Simulation summary

Q: What does r²SCAN give for monoclinic Y3Ir2Ge4 [C2/m]?
A: The 4d-projected local density of states at the Fermi level per eV per yttrium atom is 0.23, the 5d-projected local density of states at the Fermi level per eV per iridium atom is 0.31, the 4s-projected local density of states at the Fermi level per eV per germanium atom is 0.014 and the 4p-projected local density of states at the Fermi level per eV per germanium atom is 0.18.

Q: What does r²SCAN give for monoclinic La3Pt4Zn7 [C2/m]?
A: The unscreened intraband plasma energy is 3.52 eV, the lowest bare plasma energy over all polarisations is 2.73 eV, the lowest plasmon frequency is 12.92 eV, the −Re(ε)/Im(ε) at a wavelength of 633 nm is 0.47, the solar absorptance at zero transmittance is 36 % and the visible transmittance T_vis at a film thickness of 10 nm is 29 %.